DD-PBE0 predicts that amorphous indium niobium oxide (In:Nb = 5:1 in atomic ratio) with interstitial hydrogen (avg. over sites) (remark: a learned potential made the glass; not checked against measurements; some of its traps are shallow in r2SCAN, and may ionise in a larger cell) has an E_rel of OH next to two trapped electrons (charge -1, hydride taken as zero) of -0.62 eV.